First-principles data

free pair of neutral neon and xenon atoms, zero of energy at infinitely separated atoms, lowest electronic state obtained | scalar-relativistic PBE0 (remark: the same calculation in r2SCAN missed its lab check on noble gases' repulsion below 80 eV) | two-body interaction energy at 1.8 Å separation 6.286 eV | two-body interaction energy at 2 Å separation 3.309 eV | two-body interaction energy at 2.2 Å separation 1.693 eV | two-body interaction energy at 2.4 Å separation 0.843 eV | two-body interaction energy at 2.6 Å separation 0.408 eV | two-body interaction energy at 2.8 Å separation 0.190 eV
free pair of neutral beryllium and bismuth atoms, zero of energy at infinitely separated atoms, lowest electronic state obtained | scalar-relativistic LDA (remark: not checked against measurements) | two-body interaction energy at 0.45 Å separation 776.0 eV | two-body interaction energy at 0.5 Å separation 580.0 eV | two-body interaction energy at 0.6 Å separation 340.9 eV | two-body interaction energy at 0.7 Å separation 205.2 eV
free pair of neutral chromium and silver atoms, zero of energy at infinitely separated atoms, lowest electronic state obtained | scalar-relativistic LDA (remark: not checked against measurements) | two-body interaction energy at 2 Å separation -0.560 eV | two-body interaction energy at 2.2 Å separation -1.574 eV | two-body interaction energy at 2.4 Å separation -1.878 eV
free pair of neutral carbon and thallium atoms, zero of energy at infinitely separated atoms, lowest electronic state obtained | scalar-relativistic ωB97M-V (remark: not checked against measurements) | two-body interaction energy at 0.2 Å separation 7677.1 eV | two-body interaction energy at 0.25 Å separation 4768.2 eV | two-body interaction energy at 0.3 Å separation 3127.9 eV | two-body interaction energy at 0.35 Å separation 2115.9 eV | two-body interaction energy at 0.4 Å separation 1481.1 eV | two-body interaction energy at 0.45 Å separation 1070.4 eV